Calculated properties

compound; symmetry; system; functional; remark; result
orthorhombic ScInS3; Cmc21; -; r2SCAN; -; ε_elec from r2SCAN 6.19
karrooite (MgTi2O5); -; -; G0W0@r2SCAN; -; minimum vertical gap from one-shot GW before the excitonic correction 4.99 eV
orthorhombic Co3Be2B; Cmmm; -; a learned potential, at 300 K with vibrations, on a structure that the potential relaxed and DFT didn't; -; volume at room temperature from a machine-learned potential including vibrational effects 8.30 Å^3/atom
monoclinic Ca2Ti3O8; C2/m; -; Boltzmann equation in r2SCAN; -; "coherence fraction κC/(κP + κC) at room temperature from r2SCAN BTE calculations 26.00 %; ratio of largest to smallest principal lattice thermal conductivity at room temperature from the phonon Boltzmann equation at the r²SCAN level 1.20; smallest principal value of the lattice thermal conductivity tensor at room temperature from the Boltzmann transport equation with r²SCAN 2.77 W m-1 K-1; r2SCAN BTE mode-averaged phonon linewidth normalized by frequency at room temperature 7.10 %; lattice thermal conductivity (κxx + κyy + κzz)/3 at room temperature in r2SCAN 3.06 W m-1 K-1"
monoclinic NiRh2Se4; C2/m; -; r2SCAN+rVV10; -; "elastic shear modulus 41 GPa; tensile modulus 106 GPa"
GdVO4; I41/amd; -; r2SCAN+U; -; "magnetic polarization J 0.00 T; FM stabilisation energy against the most favourable competing order -1 meV per magnetic atom"
monoclinic LaGaTe2; P21/m; -; r2SCAN+rVV10; -; "density ρ 6.56 g cm⁻³; ΔE vs. competing phases 23 meV atom⁻¹; E_coh 4.33 eV/atom"
Sn7SiO16; Immm; -; r2SCAN; -; "elastic shear modulus 103 GPa; tensile modulus 266 GPa"
trigonal Ho2GeCl2; P-3m1; -; Boltzmann equation in the hybrid HSE06+D3; relaxed again to a c axis 11% shorter than its try's; "HSE06 Boltzmann-transport lattice thermal conductivity anisotropy (highest/lowest direction) at room temperature 6.82; relative coherence contribution to the lattice thermal conductivity at room temperature (BTE, HSE06) 1.20 %; average phonon linewidth-to-frequency ratio at room temperature from the Boltzmann transport equation with HSE06 1.00 %; lowest principal lattice thermal conductivity (LTC) at room temperature from an HSE06 phonon BTE calculation 1.16 W m-1 K-1; HSE06 lattice thermal conductivity κ_lat at room temperature, averaged over x, y and z 5.68 W m-1 K-1"
tetragonal Ag2BeSnS4; I-42m; -; HSE06 with independent particles, at long wavelengths; -; "HSE06 independent-particle birefringence in the long-wavelength limit 0.051; static refractive index (HSE06, independent-particle approximation) 2.41"
rhombohedral ordered Mg2Ge0.5Si0.5; R-3m; -; HSE06; -; calculated energy band gap 0.52 eV
Cu2Te3; C2/m; -; r2SCAN+rVV10; -; "density ρ 7.39 g cm⁻³; ΔE vs. competing phases 54 meV atom⁻¹; E_coh 3.16 eV/atom; DOS(EF) 0.38 per eV per atom"
monoclinic ordered CdSnSb0.5P1.5; C2; -; G0W0@r2SCAN; -; "onset of fast impact ionization (II) by conduction electrons in one-shot GW 4.79 eV; calculated G0W0 band gap used for the impact ionization rates 0.75 eV; onset energy of fast impact ionization for holes (G0W0) 3.6 eV; one-shot GW lifetime of electrons 15 eV above the bottom of the conduction band 0.49 fs"
normal spinel MnGa2O4; -; -; r2SCAN; without LO-TO splitting; maximum zone-center phonon frequency (no LO-TO splitting) 700 cm^-1
orthorhombic ordered Sc0.5Ga0.5N; Pna21; wavelength: 248, thickness: 2000, diameter: 80, bias: 5, gap: HSE06, bands: hse06; a photodiode's simulation (drift-diffusion, with HSE06's gap and carriers and r2SCAN's spectrum); -; quantum efficiency at a wavelength of 248 nm 100 %
monoclinic BiGaSe3; P21/m; -; r2SCAN+rVV10; -; calculated energy band gap 1.05 eV
spinel ZnIn2O4; Fd-3m; -; HSE06; -; largest principal value of the lattice thermal conductivity tensor at room temperature (HSE06, phonon BTE) 17.13 W m-1 K-1
orthorhombic LaVO3 (121) surface; -; -; r2SCAN; -; surface energy per unit area 1.28 J/m^2
Ca4Al6O12S; I-43m; -; r2SCAN+rVV10; -; "density ρ 2.49 g cm⁻³; ΔE vs. competing phases 45 meV atom⁻¹; E_coh 6.24 eV/atom"
monoclinic Ca8MnFe2N8; C2/m; -; r2SCAN; -; "largest local moment 3.22 μ_B; magnetic polarization J 0.04 T; magnitude of the spin polarization at the Fermi level 100 %; FM stabilisation energy against the most favourable competing order -59 meV per magnetic atom"
monoclinic Ge(TeO3)2 (011) surface; P21/c; -; r2SCAN; -; surface energy per unit area 0.56 J/m^2
rhombohedral CdAl4As4Se; R3m; -; HSE06; -; calculated smallest valence-to-conduction band separation at the same k-point 2.37 eV
cubic Ca6Mg2N; Fm-3m; -; r2SCAN; the magnetic order is undecided; "largest local moment 0.02 μ_B; magnetic polarization J 0.04 T; magnitude of the spin polarization at the Fermi level 17 %"
orthorhombic BaCu2SnSe4; Ama2; -; r2SCAN; -; magnetic moment per atom 0.00 μB/atom